Calculated properties

monoclinic Sr2La2Cr3MoO12 (C2/m), start: HSE06; DFT (HSE06); HSE06 starting-point band gap for G0W0 1.39 eV
Mg2MnWO6 (R3), start: HSE06; DFT (HSE06); HSE06 starting-point band gap for G0W0 3.22 eV